DFT results

Experiment gives undoped In2Ge2O7 (C2/m) a band gap of 4.43 eV. At the GW (G₀W₀@HSE06) level, Y substituting for In in thortveitite-type In2Ge2O7 (space group C2/m) (1 in 6) shows a calculated largest energy gap near the Fermi level of 4.861 eV and a calculated energy of the lowest unoccupied state relative to the highest occupied state of 4.861 eV.
According to r²SCAN+D3(BJ), Sb substituting for S (site 1 of 4) in Nb2MoVS8 (space group P-6m2) (12.5% Sb) has a D(E) averaged from about 0.4 eV below to about 0.4 eV above EF of 0.301 states/eV per atom, a spin polarization ratio near the Fermi energy of -25.86 %, a total magnetization of the cell of 1.751 μ_B and a maximum site-projected spin moment of 0.975 μ_B.
According to r²SCAN+SOC, neutral zirconium on the gallium site (ZrGa) in Zr4CuGa (space group #97) (supercell size: 24 atoms) has a D(E) averaged from about 0.4 eV below to about 0.4 eV above EF of 0.939 states/eV per atom.
According to SevenNet-0+D3(BJ) (machine-learned potential), a two-dimensional crystal of Li2HfBr6 (space group #162) (layer count 1) has an energy of cleavage of 0.19 J m⁻².
According to DFT-LDA, a neutral vacant calcium site (VCa) in CaZnSi2N4 (space group #82) (40 atoms per supercell, pure elements as reference) (remark: doubtful: it includes the strain energy of another functional's geometry) has a formation energy E_f of 7.01 eV.
According to TASK, a neutral vacant phosphorus site (VP) (site 4 of 5) in Ga3Al5P5As3 (space group #8) (supercell size: 32 atoms) (remark: doubtful) has a total magnetization of the cell of 1.014 μ_B.
At the GGA-PBEsol level, RuCo2CuAl4 (space group #166) shows a D(E) averaged from about 0.4 eV below to about 0.4 eV above EF of 0.556 states/eV per atom.
At the r²SCAN level, Zn substituting for Pt (site 3 of 5) in Mg3Pt12Bi (space group P4/mmm) (1 in 24) shows a D(E) averaged from about 0.4 eV below to about 0.4 eV above EF of 0.563 states/eV per atom.
According to GGA-PBEsol, a neutral vacant platinum site (VPt) in PtAu2 (space group #164) (supercell size: 27 atoms) has an average outward displacement of the defect's nearest neighbors of -0.038 Å and a largest atomic shift in the host crystal of 0.094 Å.
According to PBEsol+DMFT, Co2Pt5Ni3 (space group #12) has a maximum PM-phase persistent d-shell moment of 1.384 μ_B, a maximum instantaneous local moment of a d shell of 1.834 μ_B and a quasiparticle mass enhancement 1/Z of 2.309.
At the HSE06+D3(BJ) level, a two-dimensional crystal of ZrSn4S2Se8 (space group #8) (2-layer-thick film) shows a valence band maximum below the vacuum level of 6.44 eV.
At the HSE level, neutral rhodium on the gallium site (RhGa) (site 3 of 3) in Ca2Rh3NiGa4 (space group #115) (30 atoms per supercell, pure elements as reference) (remark: doubtful: it includes the strain energy of another functional's geometry) shows a formation energy E_f of 2.16 eV.
At the DFT-LDA level, a neutral F vacancy (site 1 of 3) in a sheet of Ge2SnF8 (33-atom cell) shows a total magnetization of the cell of 1 μ_B and a maximum site-projected spin moment of 0.666 μ_B.
According to AM05, germanium substituting for lead (GePb) in PbTi3O7 (space group #11) (1 of 4 replaced) (remark: doubtful: it includes the strain energy of another functional's geometry) has a ΔE_sub of 0.60 eV.
According to HSE, Ba substituting for Na in NaLaOsH6 (space group F-43m) (1 in 8) (remark: doubtful) has a total magnetization of the cell of 0.250 μ_B and a maximum site-projected spin moment of 0.015 μ_B.
At the r²SCAN level, RePtFe2 (space group #12) (remark: not the ground state; doubtful: it includes the strain energy of another functional's geometry) shows an E_mix (ref. ReFe and PtFe, both Pmma) of 159.5 meV/atom.